Calculated properties

Mg2ZrIr3 (space group Cmmm) was studied in HSE06 (remark: doubtful: it includes the strain energy of another functional's geometry), where its energy of formation equals -0.77 eV per atom.
Within PBEsol, RbBaRhF6 (space group F-43m) is found to have a shear modulus (Hill average) of 18.90 GPa, a Young's modulus (Hill average) of 49.14 GPa, an elastic constant C11 of 71.08 GPa and an elastic constant C12 of 25.87 GPa.
Co substituting for Pd (site 1 of 4) in Pd20Te7 (space group R-3) (1 in 20) was studied in rev-vdW-DF2, where its density of states within about 0.4 eV of the Fermi level equals 0.545 states/eV per atom, its spin polarisation near the Fermi level equals -18.09 %, its net spin moment of the cell equals 1.609 μB and its largest spin moment on one atom equals 1.507 μB.
An iridium atom occupying a zinc lattice site (site 1 of 8) in zinc(II) sulfide (ZnS) (space group P3m1, no. 156) (3.12% Ir) was studied in r2SCAN (remark: doubtful: the run may have ended in a false, metastable or unconverged electronic or spin state), where its lattice constant a equals 3.808 Å, its lattice constant c equals 24.93 Å, its mean distance from the doped site to its 4 nearest neighbours equals 2.323 Å and its change in volume per atom equals -0.076 %.
Within PBEsol, a Ga$_3$AlAs$_4$(11-20) slab (space group P3m1, no. 156) (4.0 Å film) is found to have a surface energy of 0.56 J/m².
Within PBEsol, Fe$_3$Ga$_2$ (space group R-3m, no. 166) is found to have an energy of formation of -0.13 eV per atom.
The (100) surface of Sn2SbSe4 (space group Fdd2) (3.5 Å film) was studied in PBEsol (remark: doubtful), where its work function equals 5.09 eV.
Measurements on Sn (α, Fd-3m) find a band gap of 0.0 eV (0 K). Within MS0, hcp Sn (space group P63/mmc) is found to have a calculated band gap of 0.00 eV.